Crystal; Space group; System; Functional; Remark; Result
HfZrO4; Pc; Mg-Y pair (MgHf–YZr), polar orthorhombic phase, Hf and Zr in alternate (001) planes, charge -1, atom: Y with 8 O at 2.21 to 3.04 Å, part of the defect; PBEsol ΔSCF on r²SCAN geometries; such values missed their lab check, which had only other elements; Y 3d binding energy minus that of yttrium substituting for hafnium in charge state -1 0.36 eV
wurtzite AlN; P63mc; Y on Al's site next to Zr on Al's site, charge +1, atom: Y with 5 N at 2.15 to 3.04 Å, part of the defect; r²SCAN ΔSCF; such values missed their lab check, which had only other elements; "Y 3d binding energy minus that of yttrium substituting for aluminum in charge state 0 0.57 eV; initial-state contribution to the Y 3d core-level shift relative to substitutional Y on the Al site in charge state 0 0.60 eV; final-state relaxation contribution to the Y 3d BE shift (reference: Y on the Al sublattice at charge 0) -0.03 eV"